We ran r2SCAN+rVV10 on a (0001) slab in vacuum with 6 cation layers cleaved from bulk wurtzite ZnO (space group P6_3mc) (3 each of F⁻ and H⁺ adsorbed on the positive and negative surfaces, respectively, per 2×2 cell of 36 Å²) (remark: not checked against measurements) and found that its mean bond length of O bound to 3 cations (at the polarization's negative face) is 1.91 Å, its mean Bader charge of O bound to 3 cations (at the polarization's negative face) is -1.26 e, its mean bond length of OH bound to 3 cations (at the polarization's negative face) is 2.05 Å and its mean Bader charge of OH bound to 3 cations (at the polarization's negative face) is -0.72 e.